crystal  system  theory  remark  result
reaction RuO(PhEt)* → Ru(PhEt)* + O* on Ru(10-11)  PhEt: ethylbenzene  harmonic transition-state theory on optB88-vdW//rev-vdW-DF2  the same calculation in rev-vdW-DF2 missed its lab check on barriers  log10 of the forward rate constant in s⁻¹ (200 °C) 10.7; log10 of the forward rate constant in s⁻¹ (300 °C) 11.2; log10 of the forward rate constant in s⁻¹ (400 °C) 11.5; log10 of the backward rate constant in s⁻¹ (300 °C, per site at unit coverages) 7.9
splitting of CH3NCCH2* into CH3N* + CH2C* on the mixed aluminum/scandium-terminated Al3Sc(111) surface  -  r2SCAN+rVV10//rev-vdW-DF2  the same calculation in rev-vdW-DF2 missed its lab check  activation barrier from the adsorbed reactant 1.08 eV; energy of the transition state relative to the gas-phase reactant -1.65 eV